Computed values

With PBEsol+D3(BJ), we obtain for 3C-CSi (-2.4% biaxial strain parallel to (001)) (remark: doubtful) an orientationally averaged effective hole mass (harmonic average) of 0.508 m₀. In the lab, unstrained CSi (3C, F-43m) shows a hole mass of 0.45 m_e.
With DFT (PBE), we obtain for MgO an orientationally averaged effective hole mass (harmonic average) of 0.860 m₀.